Simulation summary

A surface Ru atom (bonded to 9 Ru, and to Cl of the adsorbate; 1.2 Å below the adsorbate-free surface's top heavy atom; one of 2 alike) beside intact adsorbed MoO2Cl2 on Ru(0001) slab with an ordered (2×2) overlayer of O adatoms in threefold hcp positions (¼ monolayer) (at a coverage of 0.99/nm²) was studied in r2SCAN+rVV10 (remark: at best metastable, as a reacted form is lower), where its length of the shortest ruthenium–ruthenium bond equals 2.58 angstrom, its largest bonded Ru–Ru distance equals 2.73 angstrom and its Ru–Cl bond length to the adsorbate equals 2.43 angstrom.